Crystal	Space group	Functional	Result	experiment
orthorhombic Sr2MgGeO5	#46	r2SCAN	ρ_calc 4.64 g/cm3; decomposition energy ΔE_d (compound minus competing phases) 142 meV atom⁻¹; cohesion energy 5.25 eV/atom	-
orthorhombic Mn3Al2B4	#71	r2SCAN	ρ_calc 5.03 g/cm3; cohesion energy 4.93 eV/atom; electronic density of states at the Fermi level N(E_F) 0.328 per eV per atom	-
Sn6SiO8	F-43m	r2SCAN	ρ_calc 5.19 g/cm3; decomposition energy ΔE_d (compound minus competing phases) 54 meV atom⁻¹; cohesion energy 4.80 eV/atom	-
hexagonal Hf5Ge3Si	#193	r2SCAN	ρ_calc 11.58 g/cm3; cohesion energy 6.09 eV/atom; electronic density of states at the Fermi level N(E_F) 0.375 per eV per atom	-
calcite-type CrBO3	-	r2SCAN	ρ_calc 4.26 g/cm3; decomposition energy ΔE_d (compound minus competing phases) -35 meV atom⁻¹; cohesion energy 6.16 eV/atom	-
rhombohedral Zr3In2N2	#166	r2SCAN	ρ_calc 7.45 g/cm3; decomposition energy ΔE_d (compound minus competing phases) 103 meV atom⁻¹; cohesion energy 5.68 eV/atom; electronic density of states at the Fermi level N(E_F) 0.63 per eV per atom	-
BN	P63/mmc	r2SCAN	ρ_calc 2.19 g/cm3; decomposition energy ΔE_d (compound minus competing phases) -1219 meV atom⁻¹; cohesion energy 6.87 eV/atom	density = 2.2 g/cm³ (hexagonal), cohesive energy = 6.6 eV per atom (hexagonal)
orthorhombic NaBe2Ge3P7	#59	r2SCAN	ρ_calc 3.15 g/cm3; decomposition energy ΔE_d (compound minus competing phases) 52 meV atom⁻¹; cohesion energy 3.66 eV/atom	-